| Crystal | Space group | Functional | Result |
|---|---|---|---|
| Rh3Mn3CeAs4 | P-6m2, no. 187 | r2SCAN | ρ_calc 8.42 g/cm^3; energy above the convex hull of competing phases 43 meV/atom; E_coh 4.47 eV/atom; density of states at the Fermi level 0.52 per eV per atom |
| Mo13Ba4O14N7 | R-3m, no. 166 | r2SCAN | G 111 GPa; Young's modulus E 283 GPa |
| Hf5Sc2O13 | P1, no. 1 | PBE | enthalpy of formation -3.43 eV/atom |
| Li2MnH4 | I4/mmm | r2SCAN | enthalpy of formation -0.24 eV/atom |